With PBEsol on rescaled r2SCAN geometries, we obtain for C trapped at a vacancy of Al in Al3Sc (space group Pm-3m) (C next to 3 Al and 2 Sc) (remark: not checked against measurements) an interstitial C–vacancy binding energy without zero-point correction (positive = attractive) of 0.07 eV and a trapping energy of interstitial carbon at the vacancy (positive if trapping is favourable, including r2SCAN zero-point energy) of 0.07 eV.